- a free-standing (100) film of 6 cation layers cut from monoclinic (P21/c) HfO2, at +1.5% biaxial strain, bare: HSE06 on r2SCAN+rVV10 geometries (remark: not checked against measurements; the k-mesh can miss a band edge) electron affinity (from the bulk band edge, mean of both faces) 3.12 eV